DFT results

the Al-rich antiphase boundary on (1 0 0) with displacement vector 1/2[1 -1 0] in L12 Al3Lu
functional: r2SCAN + Landauer transport
remark: this method missed its lab check on pure metals' clean boundaries
resistance-area product: 1.54 fΩ m²
mean probability of electron backscattering at the interface: 47.0 %
Landauer conductance per unit cross-sectional area: 0.3048 ×10¹⁵ S/m²

the reaction H2* → 2 H* on Ru(0001) precovered with 1.9 PhEt per nm², 1.59 nm² cell, PhEt: ethylbenzene
functional: harmonic transition-state theory on r2SCAN+rVV10//rev-vdW-DF2
remark: the same calculation in rev-vdW-DF2 missed its lab check on clean surfaces' barriers
log10 kb (s⁻¹ per site, unit coverages) at 300 °C: 7.2
base-10 logarithm of the reaction probability per incident gas molecule at 300 °C, if not blocked by the layer: 0.0

pristine AlN(10-10), Si atom (in C3H9Si; bonded to 3 C, and to N of the surface) of reacted SiMe3Cl (split into C3H9Si (on Al and N) and Cl (on Al)), coverage 1.08 per nm²
functional: PBEsol ΔSCF on r2SCAN+rVV10 geometries
remark: not checked against measurements; other products may be lower
Si 2p3/2 core-level shift with respect to Si bound to 3 C and Cl in gaseous trimethylchlorosilane: -1.08 eV

gaseous RuF2Cl⁺, quintet, cation of: chlorodifluororuthenium
functional: ωB97X-D3(BJ)
remark: a ground state's spin is unsure
ZPE correction: 0.156 eV

TiSi2 (space group Fddd), Ru_i
functional: r²SCAN
remark: not checked against measurements
solution energy of Ru relative to bulk Ru: 2.26 eV

amorphous AlF3 (a-AlF3), reaction Al* + 3 F* + 2 PMe3(g) → Al vacancy + AlF3(PMe3)2(g) at a top Al atom (originally bonded to 5 F), 1.39 nm² cell
functional: r2SCAN+rVV10
remark: not checked against measurements; one site of one small amorphous model
overall reaction energy per atom removed: 2.06 eV

YPtAs (space group P63/mmc), r2SCAN structure
functional: HSE
average carrier speed at the Fermi level: 6.70 ×10⁵ m/s

SiC (space group P63mc), (0001) stacking fault (2,3), 6H polytype, Zhdanov numbers counted towards the Si face, repeated every 43 Å
functional: HSE06 on r2SCAN geometries
calculated bandgap narrowing: 0.026 eV
valence-band offset relative to the perfect crystal (positive when the edge is higher): 0.004 eV
conduction-band-edge shift with respect to the defect-free crystal, ΔE_CBM: -0.022 eV
calculated reference band gap, defect-free bulk: 2.913 eV